Zn+Zr co-substituted GaN in the zinc blende structure (cation site fractions: Zn 12.5%, Zr 12.5%), fully relaxed Ga36Zn6Zr6N48 supercell, one special quasi-random structure by r2SCAN+rVV10 -> mean Bader charge of Ga 1.64 e, mean Bader charge of Zr 2.28 e, mean Bader charge of Zn 1.09 e, mean Bader charge of N -1.65 e
one excess Mo atom in amorphous Si-rich silicon nitride (SiN) hydrogenated to 13 at.% H, net charge +1, Fermi energy at midgap, cell average over ground-state sites by DD-PBE0 on r2SCAN geometries (remark: not checked against measurements; the glass is a bond-switching model) -> solution energy (against a free Mo atom) -2.92 eV